DFT results

formula	case	theory	remark	result
gas-phase reaction InMe2(OH) → InMe(OH) + Me	-	ωB97M(2)//PBE0-D3(BJ)	not checked against measurements	DH_298 (bond dissociation enthalpy) 262.7 kJ/mol
gas-phase reaction BCl2(Me-amd) → BCl(Me-amd) + Cl	Me-amd: N,N'-dimethylacetamidinato	CCSD(T)//PBE0-D3(BJ)	not checked against measurements	DH_298 (bond dissociation enthalpy) 429.6 kJ/mol
gas-phase reaction WOBr4 → WBr4 + O	-	ωB97M(2)//PBE0-D3(BJ)	not checked against measurements	DH_298 (bond dissociation enthalpy) 588.9 kJ/mol
gas-phase reaction ReCp(CO)2(py) → ReCp(CO)2 + pyridine	py: pyridine	ωB97M-V//PBE0-D3(BJ)	not checked against measurements	DH_298 (bond dissociation enthalpy) 181.4 kJ/mol; free energy change ΔG for the reaction at 298 K, 1 bar 131 kJ/mol; free energy change ΔG for the reaction at 500 K, 1 bar 95 kJ/mol; free energy change ΔG for the reaction at 700 K, 1 bar 59 kJ/mol
gas-phase reaction SiMe3Br → SiMe3 + Br	-	r²SCAN-D4//PBE0-D3(BJ)	-	DH_298 (bond dissociation enthalpy) 410.6 kJ/mol
gas-phase reaction HfFCl3 → HfCl3 + F	-	ωB97M(2)//PBE0-D3(BJ)	not checked against measurements	DH_298 (bond dissociation enthalpy) 655.5 kJ/mol
the gas-phase reaction Mo(NH2)6 → Mo(NH2)5 + NH2	-	ωB97M-V//PBE0-D3(BJ)	not checked against measurements	DH_298 (bond dissociation enthalpy) 137.0 kJ/mol; free energy change ΔG for the reaction at 298 K, 1 bar 76 kJ/mol; free energy change ΔG for the reaction at 500 K, 1 bar 34 kJ/mol; free energy change ΔG for the reaction at 700 K, 1 bar -7 kJ/mol
gas-phase reaction Sn(NH2)2(NMe2)2 → Sn(NH2)2(NMe2) + NMe2	-	PBE0-D3(BJ)	not checked against measurements	DH_298 (bond dissociation enthalpy) 219.8 kJ/mol; entropy change of the reaction at 298 K and 1 bar 198 J/(mol K)
gas-phase reaction InCl(NMe2)2 → In(NMe2)2 + Cl	-	ωB97M(2)//PBE0-D3(BJ)	not checked against measurements; a structure keeps a stray imaginary mode	DH_298 (bond dissociation enthalpy) 395.6 kJ/mol
gas-phase reaction SnF2Cl2 → SnF2Cl + Cl	-	PBE0-D3(BJ)	-	DH_298 (bond dissociation enthalpy) 343.8 kJ/mol; entropy change of the reaction at 298 K and 1 bar 142 J/(mol K)
gas-phase reaction MoCl5(NMe2) → MoCl5 + NMe2	-	ωB97M-V//PBE0-D3(BJ)	not checked against measurements; unsure, as CCSD(T) disagrees; spin-contaminated	DH_298 (bond dissociation enthalpy) 110.4 kJ/mol; free energy change ΔG for the reaction at 298 K, 1 bar 55 kJ/mol; free energy change ΔG for the reaction at 500 K, 1 bar 16 kJ/mol; free energy change ΔG for the reaction at 700 K, 1 bar -22 kJ/mol
gas-phase reaction Sr(OMe)2 → Sr(OMe) + OMe	-	r²SCAN-D4//PBE0-D3(BJ)	not checked against measurements	DH_298 (bond dissociation enthalpy) 357.8 kJ/mol
gas-phase reaction ZrMeCl3 → ZrCl3 + Me	-	ωB97M(2)//PBE0-D3(BJ)	not checked against measurements	DH_298 (bond dissociation enthalpy) 293.4 kJ/mol
gas-phase reaction ZnF(OH) → Zn(OH) + F	-	r²SCAN-D4//PBE0-D3(BJ)	-	DH_298 (bond dissociation enthalpy) 506.9 kJ/mol
gas-phase reaction ZnCl2(thf) → ZnCl2 + THF	thf: tetrahydrofuran	ωB97M-V//PBE0-D3(BJ)	not checked against measurements	DH_298 (bond dissociation enthalpy) 74.5 kJ/mol; free energy change ΔG for the reaction at 298 K, 1 bar 33 kJ/mol; free energy change ΔG for the reaction at 500 K, 1 bar 3 kJ/mol; free energy change ΔG for the reaction at 700 K, 1 bar -27 kJ/mol
gas-phase reaction W(CO)5(NCMe) → W(CO)5 + MeCN	NCMe: acetonitrile	ωB97M-V//PBE0-D3(BJ)	this method missed its lab check	DH_298 (bond dissociation enthalpy) 139.1 kJ/mol; free energy change ΔG for the reaction at 298 K, 1 bar 93 kJ/mol; free energy change ΔG for the reaction at 500 K, 1 bar 59 kJ/mol; free energy change ΔG for the reaction at 700 K, 1 bar 25 kJ/mol
gas-phase reaction CdH → Cd + H	-	ωB97M(2)//PBE0-D3(BJ)	-	DH_298 (bond dissociation enthalpy) 77.3 kJ/mol
gas-phase reaction RuBr2 → RuBr + Br	-	ωB97M-V//PBE0-D3(BJ)	not checked against measurements; unsure, as CCSD(T) disagrees; spin-orbit coupling is treated only roughly	DH_298 (bond dissociation enthalpy) 312.9 kJ/mol; free energy change ΔG for the reaction at 298 K, 1 bar 275 kJ/mol; free energy change ΔG for the reaction at 500 K, 1 bar 248 kJ/mol; free energy change ΔG for the reaction at 700 K, 1 bar 221 kJ/mol
gas-phase reaction LaCl2(OMe) → LaCl2 + OMe	-	ωB97M-V//PBE0-D3(BJ)	not checked against measurements	DH_298 (bond dissociation enthalpy) 492.2 kJ/mol; free energy change ΔG for the reaction at 298 K, 1 bar 450 kJ/mol; free energy change ΔG for the reaction at 500 K, 1 bar 418 kJ/mol; free energy change ΔG for the reaction at 700 K, 1 bar 387 kJ/mol
gas-phase reaction AlMe2(SiH3) → AlMe2 + SiH3	-	PBE0-D3(BJ)	not checked against measurements	DH_298 (bond dissociation enthalpy) 284.2 kJ/mol; entropy change of the reaction at 298 K and 1 bar 131 J/(mol K)
gas-phase reaction Ti(NMe2)3(OSiH3) → Ti(NMe2)3 + OSiH3	-	CCSD(T)//PBE0-D3(BJ)	not checked against measurements	DH_298 (bond dissociation enthalpy) 542.0 kJ/mol
the gas-phase reaction NbF4(NEtMe) → NbF4 + NEtMe	-	ωB97M(2)//PBE0-D3(BJ)	not checked against measurements	DH_298 (bond dissociation enthalpy) 308.5 kJ/mol
the gas-phase reaction Ca(NMe2)2 → Ca(NMe2) + NMe2	-	ωB97M(2)//PBE0-D3(BJ)	not checked against measurements	DH_298 (bond dissociation enthalpy) 251.2 kJ/mol
gas-phase reaction GaMe2(OtBu) → GaMe(OtBu) + Me	-	ωB97M-V//PBE0-D3(BJ)	not checked against measurements	DH_298 (bond dissociation enthalpy) 311.7 kJ/mol; free energy change ΔG for the reaction at 298 K, 1 bar 263 kJ/mol; free energy change ΔG for the reaction at 500 K, 1 bar 230 kJ/mol; free energy change ΔG for the reaction at 700 K, 1 bar 197 kJ/mol